[r2SCAN] La₃Pt₇Ag₂ (space group R-3m, no. 166): permittivity at 633 nm (ε1) = -1.1, permittivity at 633 nm (ε2) = 25
[r2SCAN] Sr₂Pt₂Ag (space group Immm, no. 71): permittivity at 633 nm (ε1) = 1.3, permittivity at 633 nm (ε2) = 13
[r2SCAN] Pd₄Sn₃Si (space group Pm, no. 6): permittivity at 633 nm (ε1) = -1.6, permittivity at 633 nm (ε2) = 26
[r2SCAN] SrPd₄Al₆ (space group P-6m2, no. 187): permittivity at 633 nm (ε1) = -12, permittivity at 633 nm (ε2) = 13
[r2SCAN] Ca₂Pd₃CuAs₄ (space group P-4m2, no. 115): permittivity at 633 nm (ε1) = -6.7, permittivity at 633 nm (ε2) = 7.6
[r2SCAN] WRuP (space group Pnma, no. 62): permittivity at 633 nm (ε1) = 14, permittivity at 633 nm (ε2) = 26
[r2SCAN] VNi₃Pd₂ (space group Cmmm, no. 65): permittivity at 633 nm (ε1) = -19, permittivity at 633 nm (ε2) = 40
[r2SCAN] Ca₂Pt₃AuGa₄ (space group P-4m2, no. 115): permittivity at 633 nm (ε1) = -12, permittivity at 633 nm (ε2) = 11
[r2SCAN] Y2CuZn (space group Fm-3m): permittivity at 633 nm (ε1) = -1.0, permittivity at 633 nm (ε2) = 12
[r2SCAN] LaRuGe2 (space group Pnma): permittivity at 633 nm (ε1) = 1.8, permittivity at 633 nm (ε2) = 18
[r2SCAN] YRuRh2C (space group P4/mmm): permittivity at 633 nm (ε1) = 8.0, permittivity at 633 nm (ε2) = 26
[r2SCAN] La₂Ni₂Ga (space group Immm, no. 71): permittivity at 633 nm (ε1) = -0.15, permittivity at 633 nm (ε2) = 25
[r2SCAN] Zr₄O (space group Cmce, no. 64): permittivity at 633 nm (ε1) = 2.0, permittivity at 633 nm (ε2) = 26
[r2SCAN] Y₂Zn₁₆Si (space group R3m, no. 160): permittivity at 633 nm (ε1) = 4.6, permittivity at 633 nm (ε2) = 35
[r2SCAN] Zr3Sn (space group Pm-3m): permittivity at 633 nm (ε1) = -1.5, permittivity at 633 nm (ε2) = 13
[r2SCAN] Au₃ZnSb₂ (space group I4/mmm, no. 139): permittivity at 633 nm (ε1) = -24, permittivity at 633 nm (ε2) = 17